model SiOCH: methylated a-SiO<sub>2</sub>, 2.8 Si-CH<sub>3</sub> nm⁻², 1.4 OH nm⁻², reaction O-H* + Al(iBu)3 → O-Al(iBu)2* + isobutane (Al(iBu)3 = triisobutylaluminium), 1.45 nm² supercell, gas pressure 10 Pa by transition-state theory on optB88-vdW//r²SCAN+rVV10 (remark: r2SCAN+rVV10 missed its lab check on sticking probabilities; crowded by its periodic images; one patch of a glass that a learned potential made; the slab may have a lower form) -> base-10 logarithm of the per-site net rate in s⁻¹ at 150 °C, assuming no competing reactions 4.3, base-10 logarithm of the per-site net rate in s⁻¹ at 250 °C, assuming no competing reactions 4.2, base-10 logarithm of the per-site net rate in s⁻¹ at 350 °C, assuming no competing reactions 4.2, base-10 logarithm of the per-site net rate in s⁻¹ at 450 °C, assuming no competing reactions 4.1
clean Ru(0001), reaction HfCp(NMe2)3 → Hf(C5H5)(NMe2)2* + NMe2* (HfCp(NMe2)3 = (cyclopentadienyl)tris(dimethylamido)hafnium) at a full inhibitor layer of hexanethiol (bound by HexSH → C6H13S* + ½ H2; 5.7 per nm²), 1.57 nm² supercell, gas pressure 10 Pa by transition-state theory on r²SCAN+rVV10 (remark: not checked against measurements; a structure isn't fully relaxed; a surface atom is drawn up, over an unknown barrier; from a constrained structure, not a true saddle; the final products' energy is unknown; the inhibitors move aside, over an unknown barrier; with estimated vibrations) -> base-10 logarithm of the per-site net rate in s⁻¹ at 150 °C, assuming no competing reactions -87.3, base-10 logarithm of the per-site net rate in s⁻¹ at 250 °C, assuming no competing reactions -72.0, base-10 logarithm of the per-site net rate in s⁻¹ at 350 °C, assuming no competing reactions -61.5
clean W(110), reaction [C5H4N]* + MoF6 → F* + [C5H4N]MoF5* at a full inhibitor layer of pyridine (bound by pyridine → C5H4N* + ½ H2; 4.7 per nm²), 1.48 nm² supercell, gas pressure 10 Pa by transition-state theory on rev-vdW-DF2//r²SCAN+rVV10 (remark: not checked against measurements; each molecule is taken to wait as the bound ion; no saddle was found; the adsorbed precursor is ionized, so this holds only at about one per cell; the product can fall back, so it assumes a further step that takes 1 s; the products lie above the transition state; with estimated vibrations) -> base-10 logarithm of the per-site net rate in s⁻¹ at 250 °C, assuming no competing reactions -12.6, base-10 logarithm of the per-site net rate in s⁻¹ at 400 °C, assuming no competing reactions -10.1, base-10 logarithm of the per-site net rate in s⁻¹ at 550 °C, assuming no competing reactions -9.7
amorphous Si3N4 with 4.3 NH2 and 4.3 NH per nm², reaction [C4H10N]H* + HfCp(NMe2)3 → [C4H10N]Hf(C5H5)(NMe2)2* + HNMe2 (HfCp(NMe2)3 = (cyclopentadienyl)tris(dimethylamido)hafnium) at a full inhibitor layer of butylamine (bound by BuNH2 → C4H11N*; 1.7 per nm²), less one molecule per cell,, 1.16 nm² cell, gas at 10 Pa by transition-state theory on HSE06-D3(BJ)//r²SCAN+rVV10 (remark: not checked against measurements; its edge-sharing tetrahedra may be unusually reactive; one patch of a glass that a learned potential made; the slab has a lower form; with estimated vibrations) -> base-10 logarithm of the per-site net rate in s⁻¹ at 150 °C, assuming no competing reactions 2.6, base-10 logarithm of the per-site net rate in s⁻¹ at 250 °C, assuming no competing reactions 1.5, base-10 logarithm of the per-site net rate in s⁻¹ at 350 °C, assuming no competing reactions 0.7